First-principles data

3C-silicon carbide, Cd_Si | HSE06 hybrid DFT | closest cadmium–carbon distance, charge state +1: 2.17 Å | off-center distance of the Cd dopant, charge state +1: 0.01 Å | closest cadmium–carbon distance, charge state 0: 2.11 Å | off-center distance of the Cd dopant, charge state 0: 0.04 Å | closest cadmium–carbon distance, charge state -1: 2.13 Å | off-center distance of the Cd dopant, charge state -1: 0.03 Å